Calculated properties

LAK on r²SCAN geometries predicts that an In atom (neighbours O at 2.09, 2.16, 2.21, 2.24 and 2.25 Å; H at 1.97 Å; nearest metal In at 3.19 Å; 1.97 Å from the defect) at an O vacancy holding one H (charge 0; as H on metal; the missing O was bonded to 2 In and 1 Ga; nearest metals In at 2.0 Å, Zn at 2.2 Å, Zn at 2.6 Å, Zn at 2.7 Å and Ga at 2.9 Å) in InGaZnO4 quenched into the amorphous state at 270 K ps⁻¹ (remark: a learned potential made the glass; it may ionize in a larger cell) has a net s spin on the atom (in its PAW sphere) of 0.001 electrons, a net p spin on the atom (in its PAW sphere) of 0.003 electrons and a net d spin on the atom (in its PAW sphere) of 0.002 electrons.
r²SCAN on r²SCAN+rVV10 geometries gives one NO molecule in SiO2 (amorphous) (at one cell's bottleneck, in a ring of 7 Si and 7 O atoms, centred 2.22 Å from the nearest atom of the undisturbed glass, closest contact N to O 2.51 Å) (remark: not checked against measurements; a learned potential made the glass; the search can miss sites where the gas takes an electron or reacts) a barrier to permeation (highest point of the easiest path through the glass, relative to the free gas) of 0.72 eV and a barrier to diffusion (highest point of the easiest path through the glass, relative to the lowest site) of 0.85 eV.